Computed values

formula & case & functional & remark & mean initial-state La 3d binding energy shift of 6 atoms at 2.7 Å from the defect centre, relative to the pristine crystal [eV] \\
\hline
A-type La$_{2}$O$_{3}$ & $\mathrm{C_{O}}$, charge q = -2, host site O (CN 6, d(O–La) = 2.73 Å) & r2SCAN & such values missed their lab check, which had only other elements & -0.65 \\